Calculated properties

r2SCAN with HSE06 band edges predicts that phosphorus in an interstitial position in cubic dysprosium(III) oxide (μ_P − μ_P(elemental) = 0 eV) (remark: a lower state may be missing; the guest's 4f shell is frozen; not checked against measurements) has a formation energy (charge +2, Fermi level at VBM) of -2.10 eV, a formation energy (charge +1, Fermi level at VBM) of 0.60 eV, a formation energy (charge 0, Fermi level at VBM) of 4.55 eV, a formation energy (charge -1, Fermi level at VBM) of 7.94 eV, a formation energy (charge -2, Fermi level at VBM) of 12.22 eV and a formation energy (charge -3, Fermi level at VBM) of 15.95 eV. ωB97M-V//ωB97X-D3(BJ) predicts that HfBr⁺ → Br⁺ + Hf (gas phase) (remark: not checked against measurements; includes a large, rough spin-orbit shift; spin-contaminated; an atom's spin-orbit lowering may be too small) has a ΔE$_{diss}$(0 K) of 9.05 eV. r2SCAN+rVV10 on rescaled r2SCAN geometries predicts that boron trapped by the aluminum vacancy in CuAl$_{2}$ (copper dialuminide) in #140 (B coordination: 4 Al + 4 Cu, vacancy E$_{f}$ included, reference states: α-B (rhombohedral) and pure Al) (remark: not checked against measurements) has a solution energy without ZPE correction of 1.93 eV. DD-PBE0 predicts that H_i in amorphous In$_{2}$O$_{3}$ (180-atom model no. 3, E$_{F}$ = E$_{CBM}$, chemical potential from ½H$_{2}$) (remark: a learned potential made the glass; not checked against measurements) has a formation energy at the most stable site in charge state +1 of -1.48 eV and a most-stable-site formation energy (charge -1, only hydridic H counted at -1) of 1.00 eV. LC-ωPBE-D3(BJ)/SMD//B3LYP-D4 predicts that OH⁻ attack on a GeH$_{2}$(OH)-SnH$_{3}$ cluster representing GeSn with Ge–Sn bond rupture in aqueous medium (extra explicit H2O: 3, etchant: 1 mol/L, pathway: direct, no adduct) (remark: this method missed its lab check) has an effective activation Gibbs energy at 25 °C (maximum rise above the lowest preceding minimum, reactants included) of 86.0 kJ/mol and a lg(k/s⁻¹) per bond from Eyring theory at 25 °C and c(etchant) = 1 mol/L of -2.3. r2SCAN+rVV10 predicts that SiMe3(NHSiMe3) adsorbed on Si(100)-(2×1), with one OH and one H on each dimer, and every OH on the same side of the row (adsorbed without dissociation, 0.85/nm²) has a shortest H-bond distance r(H···N), surface O-H donor of 1.79 Å, a largest change in Si–N bond distance upon adsorption of 0.025 Å, a largest change in N–H bond distance upon adsorption of 0.011 Å and a largest change in Si–C bond distance upon adsorption of -0.010 Å. rev-vdW-DF2 predicts that the reaction Ru(tmm)(CO)3(g) + 7 N2O(g) → Ru(s) + 3 CO2(g) + 4 CO(g) + 3 H2(g) + 7 N2(g) (tmm: trimethylenemethane) (remark: this method missed its lab check, putting depositions too far uphill) has a reaction energy (electronic) of -12.23 eV, a free energy change of the reaction at 200 °C, 1 bar of each gas of -19.34 eV, a free energy change of the reaction at 300 °C, 1 bar of each gas of -20.61 eV and a free energy change of the reaction at 400 °C, 1 bar of each gas of -21.88 eV. r²SCAN gives an O atom (bonded to 1 In and 2 Ga; 3.14 Å from the defect) at an O vacancy holding one H (charge +1; as H on metal; the missing O was bonded to 2 In and 1 Ga; nearest metals Ga at 1.9 Å, In at 2.0 Å, In at 2.1 Å, Ga at 3.4 Å and In at 3.6 Å) in amorphous In-Ga oxide (In:Ga = 2:1) (remark: not checked against measurements; a learned potential made the glass; without the cell's charged background, about 0.2 eV higher per unit of positive charge; with the core hole its sign may differ) an initial-state O 1s core-level binding energy shift relative to the O average in the defect-free film of 0.12 eV and an O 1s binding energy shift in the initial-state approximation, relative to the same atom without the defect of 0.05 eV. ωB97M-V/C-PCM//B3LYP-D4 predicts that the aqueous oxidation of the Si-Si bond of SiH3-SiH3 (a cluster model of silicon) by H2O2 with F⁻ (3 more explicit waters, c(etchant) = 1 mol/L, etchant preassembled, oxidation in multiple steps) (remark: this method missed its lab check; the change with temperature is unreliable) has a decadic logarithm of the Eyring–Polanyi rate per bond in s⁻¹ at 80 °C with the pre-formed etchant complex at 1 mol dm⁻³ of -2.7. r²SCAN gives an O atom (bonded to 2 Ga and 1 Zn; 3.96 Å from the defect) at interstitial H (charge -1; as H on metal; nearest metals Ga at 1.6 Å, Ga at 2.5 Å, In at 2.7 Å, Ga at 2.9 Å and Ga at 3.4 Å) in amorphous oxide with a metal composition of In:Ga:Zn = 1:4:1 (remark: not checked against measurements; a learned potential made the glass; usually not the lowest form at this charge; without the cell's charged background, about 0.2 eV higher per unit of positive charge; with the core hole its sign may differ) an initial-state O 1s core-level binding energy shift relative to the O average in the defect-free film of -0.40 eV and an O 1s binding energy shift in the initial-state approximation, relative to the same atom without the defect of -0.08 eV. r²SCAN gives a substitutional fluorine impurity (F_O) in amorphous InGaZnO$_{4}$ prepared by melt quenching at 270 K/ps (charge -1, as a fluoride ion, with two electrons trapped near it, with F bonded to In at 2.12 Å, In at 2.29 Å) (remark: a learned potential made the glass; in a larger cell the conduction band may take its electrons) an ω$_{max}$ of the defect (harmonic, host fixed) of 382 cm^-1 and a Bader charge q$_{Bader}$ of that F of -0.79 e. r2SCAN on r2SCAN+rVV10 geometries predicts that hexagonal 2H-MoSe$_{2}$ (P63/mmc) with Mo sites 4.17% occupied by Ta (6.7×10²⁰ dopants/cm³) (neutral dopants periodically arranged in the layered bulk, cell fixed to the undoped r2SCAN+rVV10 one, spin-orbit interaction omitted) (remark: not checked against measurements) has a ΔE$_{V}$ on doping (host-core aligned) of 0.062 eV, a Bloch character retained by the valence band edge of 96 %, a projection of the VBM state onto Ta of 2.6 %, an E$_{C}$(doped) − E$_{C}$(undoped) with the host cores aligned of 0.035 eV, a spectral weight retained by the conduction band edge of 97 % and a Ta contribution to the conduction band minimum of 0.4 %. HSE gives chromium substituting for silicon in Si$_{2}$N$_{2}$O (disilicon dinitride oxide) in #36 (lowest-energy structure taken separately for each charge) (remark: the supercell may bias an open shell's anisotropy; not checked against measurements) a strain derivative of the formation energy in charge state 0 under tensile biaxial strain in the (001) plane of -102 meV/% and a formation energy change per unit tensile strain under [100] uniaxial stress, defect charge 0 of -59 meV/%. HSE06 (relaxed in HSE06) gives a peroxide-type STH defect (q = +2) in a-InGaZnO (In/Ga/Zn = 1/1/2) (remark: a learned potential made the glass; not checked against measurements, and a related check on crystals missed) a standard deviation over sites at the top of the valence band of the effective correlation energy U of 0.44 eV. DD-r2SCAN predicts that interstitial H next to interstitial O in alpha-quartz SiO2 in P3221 (net spin 0 μB at charge +1 and 1 μB at charge 0, in a metastable form at charge 0) (remark: a lower electronic state was found; one vibration describes it poorly; such values missed their lab check) has a Huang–Rhys S of the final charge state +1 after a vertical transition at the geometry of charge state 0 of 48, an effective phonon frequency ħΩ for charge state +1 in the +1/0 configuration coordinate diagram of 80 meV, a Huang–Rhys S of the final charge state 0 after a vertical transition at the geometry of charge state +1 of 120 and an effective phonon frequency ħΩ for charge state 0 in the +1/0 configuration coordinate diagram of 49 meV. r2SCAN + a wind-force scattering model predicts that the hop of a single Ru impurity into an adjacent Ir vacancy in Ir (iridium) in #225 (jump distance 2.72 Å, fractional displacement (0, 0.5, 0.5)) (remark: this method missed its lab check; not relaxed in its magnetic state; its sign is often wrong in transition metals) has a wind effective charge–resistivity product K for current along the hop direction (negative if the atom is pushed with the electrons) of 36 μΩ·cm. rev-vdW-DF2 gives the reaction CNH2* → CNH* + H* on Si-terminated C54-TiSi2(111) (remark: not checked against measurements; the surface itself rearranges) a reaction energy with each species adsorbed separately of 0.06 eV. CCSD(T)//ωB97X-D3(BJ) predicts that gaseous ICl (name: iodine monochloride) (remark: not checked against measurements) has a vertical IP of 9.97 eV, an adiabatic ionization energy (AIE) of 9.97 eV, a vertical electron affinity EA_v of 1.20 eV, an AEA of 2.38 eV and an anion vertical electron detachment energy (VEDE) of 3.22 eV. B3LYP-D4/C-PCM with 12 explicit outer waters predicts that aqueous [Fe(CN)6]⁴⁻ (octahedral, singlet, ligand bound by 6 C; ligand, in any protonation state: cyanide) has a Fe–C(ligand) distance (mean) of 1.930 Å, a number of solute–H···OH₂ hydrogen bonds to the outer waters of 0.00 and a hydrogen-bond number N$_{HB}$ (donor: outer waters, acceptor: solute) of 11. r²SCAN predicts that nitrogen in an interstitial position next to nitrogen in an interstitial position in 4H-silicon carbide (4H polytype, charge -2, Cs symmetry, local vibrational mode: the 3rd highest of 6 found about its light atoms, shared by the defect's N and N) (remark: further local modes may be missing) has a harmonic frequency ω of 1049 cm^-1, a harmonic wavenumber ν̃ with both of the defect's nitrogen-14 atoms replaced by nitrogen-15 of 1030 cm^-1 and a harmonic frequency with ¹³C replacing one ¹²C atom 1.44 Å from the defect's N of 1036 cm^-1. HSE06 on r2SCAN geometries gives an O atom (bonded to 1 In and 2 Zn; 3.86 Å from the defect) at interstitial H (charge -1; as H on metal; nearest metals In at 1.8 Å, Ga at 2.2 Å, Zn at 2.3 Å, In at 3.1 Å and In at 3.3 Å) in amorphous oxide with a metal composition of In:Ga:Zn = 3:1:2 (remark: such values missed their lab check; a learned potential made the glass; usually not the lowest form at this charge) a ¹⁷O NMR quadrupolar coupling parameter C_Q of 3.21 MHz. r²SCAN predicts that interstitial sodium (Na$_\text{i}$) diffusion in InP (indium(III) phosphide) (path: the lowest for long-range travel, charge +1) (remark: this method missed its lab check) has a minimum eigenvalue of ΔP$_{ij}$ = P$_{ij}$(saddle) − ⟨P$_{ij}$(ground state)⟩, averaged over orientations, P being the elastic dipole tensor (positive for expansion) of -3.1 eV, a ΔP$_{2}$ (ΔP$_{1}$ ≤ ΔP$_{2}$ ≤ ΔP$_{3}$), principal values of the saddle-point elastic dipole minus the orientation-averaged ground-state dipole, positive = expansive of 3.5 eV and a max. principal value of the migration dipole tensor, transition state minus orientational average of the ground state (> 0 for expansion) of 3.5 eV. HSE06 on r2SCAN geometries gives an In atom (bonded to 4 O at 2.02 to 2.12 Å) in amorphous oxide with a metal composition of In:Ga:Zn = 2:2:1 (non-defective cell, melt-quench realization 4) (remark: such values missed their lab check, which had only other elements; a learned potential made the glass) an indium-115 quadrupolar coupling C_Q of 258 MHz. rev-vdW-DF2//PBE0-D3(BJ) predicts that the gas-phase reaction Al(Me-amd)I2 → Al(CH3NC(CH3)NCH2)I2 + H (Me-amd: N,N'-dimethylacetamidinate) (remark: not checked against measurements) has a heat of reaction, ΔH, at 298 K of 356.5 kJ/mol.